Computed values

Compound & Space group & Method & Surface energy per unit area [J/m^2] \\
\hline
monoclinic Pr3Tm2Ru2 (1 1 0) & C2/c, #15 & r2SCAN & 1.05 \\